First-principles data

| crystal | system | theory | remark | infrared intensity lost (per cell, as that of one line of the same height) [km/mol] |
|---|---|---|---|---|
| hydroxylated α-cristobalite SiO2(101) (single silanols, 4.9 OH/nm²) | loss peak (mostly the N-C stretch of CH3 bonded to N) in the infrared difference spectrum (after less before, reacting groups only, field normal to the surface, 20 cm-1 line width) of the step O-Hf(NEtMe)(OH)2* + H2O → O-Hf(OH)3* + HNEtMe (earlier: Hf(NEtMe)4 binds at O-H and loses NEtMe as HNEtMe, then H2O replaces the grafted group's NEtMe with OH, releasing HNEtMe (twice)), supercell cross-section 1.6 nm² | r2SCAN+rVV10 | not checked against measurements; the product may have lower forms | 99 |